Calculated properties

According to DFT (r2SCAN), one impact of a neutral 4 eV Xe atom on Pt(111) without adsorbates (incident at 45° from the normal, on a line that passes 1.17 Å from Pt at the top and 1.94 Å from Pt at the top, slab at 0 K, at the moment of the greatest force on the projectile) (remark: not checked against measurements; one trajectory, not a mean) has a potential energy (relative to the slab at rest and the projectile far away) of 1.82 eV.

According to PBEsol on r2SCAN geometries, one impact of a neutral 8 eV He atom on W(100) without adsorbates (incident along the normal, on a line that passes 0.53 Å from W at the top and 1.73 Å from W 1.5 Å below the top, slab at 0 K, at the moment of the greatest force on the projectile) (remark: not checked against measurements; one trajectory, not a mean) has a potential energy (relative to the slab at rest and the projectile far away) of 6.55 eV.